{"compound": "monoclinic Ni4B3", "method": "r2SCAN", "net magnetization [μ_B/atom]": 0.0}
{"compound": "CaLa2Te4", "space_group": "I-42d", "method": "r2SCAN", "density [g/cc]": 6.02, "formation energy with respect to competing phases [meV atom⁻¹]": 29, "cohesive energy E_c [eV/atom]": 4.59}